Computed values

1. Ge(111) with a monolayer of H (one on each outermost Ge atom), etch step (*Ge)3GeH + F2(g) → (*Ge)2GeHF + *GeF (F2 breaking the Ge-Ge back bond), 1.25 nm² cell: HSE06-D3(BJ)//r²SCAN+rVV10 (remark: its k-points omit Γ, so the gap may be too wide) calculated initial thin-slab band gap including surface states 1.82 eV, slab valence band maximum (VBM) including surface states, relative to vacuum, before reaction -4.86 eV, LUMO level of the slab before the etch step (E_vac = 0) -3.04 eV, calculated gap between the highest occupied and lowest unoccupied levels of the thin slab, surface states included, after the step and loss of any gaseous product 1.94 eV, highest occupied energy level of the slab relative to vacuum after the reaction step and removal of any gaseous product -5.10 eV, position of the slab's lowest empty electronic level after the step and loss of any gaseous product (vacuum level set to zero) -3.16 eV
2. β-Si3N4(0001) (NH2: 6.0/nm², NH: 6.0/nm²), reaction N-Al(NH2)(OiPr)* + NH3 → N-Al(NH2)2* + iPrOH (co-reactant's ligand exchange; following N-H* + AlMe2(OiPr) → N-AlMe(OiPr)* + CH4 and then N-AlMe(OiPr)* + NH3 → N-Al(NH2)(OiPr)* + CH4; the grafted Al is bonded to one N and two NH2 of the surface), 1.50 nm² cell: HSE06-D3(BJ)//r²SCAN+rVV10 calculated band gap of the thin slab before the reaction step (surface states included) 4.29 eV, highest occupied orbital energy E_HOMO of the unreacted slab (vacuum level at zero) -5.08 eV, vacuum-aligned lowest empty level of the slab before the surface reaction -0.79 eV, calculated E_gap (thin slab, incl. surface states, after reaction, any gas product removed) 4.06 eV, highest occupied level of the slab relative to the vacuum level after the reaction and removal of any gaseous product -4.88 eV, slab ε_LUMO referenced to the vacuum level (after the step, any evolved gas removed) -0.83 eV
3. amorphous SiO2 with 4.1 F per nm², etch step (*O)2SiF2 + COF2(g) → (*O)SiF3 + *OCOF (COF2 breaking the Si-O back bond; once the site has reacted with 1 HF), at the Si that starts bonded to F at 1.56, F at 1.57, O at 1.60 and O at 1.60 Å, whose 1.60 Å bond breaks, 1.45 nm² cell: HSE06-D3(BJ)//r²SCAN+rVV10 (remark: one edge is a state of the slab's back; one patch of a glass that a learned potential made; one site of one small amorphous model; the surface is metastable, as it has a lower form) calculated initial thin-slab band gap including surface states 7.67 eV, slab valence band maximum (VBM) including surface states, relative to vacuum, before reaction -9.83 eV, LUMO level of the slab before the etch step (E_vac = 0) -2.16 eV, calculated thin-slab band gap including surface states at the transition state 7.52 eV, calculated thin-slab energy gap with the products still on the surface, taking surface states into account 7.41 eV